First-principles data

formula; symmetry; functional; ΔHf [eV per atom]
Ti2NbCo6Ga3; Immm; MACE-MPA-0 (machine-learned potential); -0.46